| Compound | Symmetry | System | Functional | Remark | Calculated band-gap energy [eV] | lab value |
|---|---|---|---|---|---|---|
| AsNa2PZn2 | P-4m2 | - | SCAN0 | - | 2.0 | - |
| tetragonal CHN | - | - | DFT (r2SCAN) | - | 7.2 | - |
| Pb5Se5O | C2/m | - | DFT (r2SCAN) | - | 0.0 | - |
| ZnSe | P42/mnm | +1.5% biaxial strain in the (100) plane | DFT (r2SCAN) | - | 1.9 | unstrained ZnSe (F-43m): band gap = 2.71 eV (direct) |
| Sc6Si2SnZn6 | C2/m | - | hybrid DFT (HSE06) | - | 0.0 | - |
| ScAl3P4S12Se4 | P1 | - | M11-L | - | 2.0 | - |
| MgB4 | Pnma | -1.2% biaxial strain in the (100) plane | hybrid DFT (HSE06) | - | 0.7 | - |
| GaSe2 | P1 | - | WC | - | 0.5 | - |
| hafnon (HfO4Si) | - | under uniaxial strain of +0.5% in the [001] direction | GAM | - | 5.2 | unstrained HfO4Si (amorphous): band gap = 6.0 eV |
| CoMoRuW | Pmm2 | - | DFT (r2SCAN) | - | 0.0 | - |
| AsTa | Fm-3m | - | hybrid DFT (HSE06) | - | 0.0 | - |
| S2Se8Sn3V2 | P3m1 | - | PBEsol+DMFT | - | 0.0 | - |
| Se10Sn3Zr2 | C2/m | under uniaxial strain of +1.6% in the [010] direction | rev-vdW-DF2 | doubtful: the gap is so narrow that the bands may be crossed or inverted | 0.1 | - |
| Mg5Ni3O8 | R-3m | magnetic moments in a 120° arrangement | hybrid DFT (HSE06) | - | 4.9 | - |
| C6H4Br2O2Se | Pc | at 1.5 GPa | DD-r2SCANH | - | 5.1 | - |
| Li8O8SiSn | Amm2 | - | evGW@r2SCAN | - | 7.3 | - |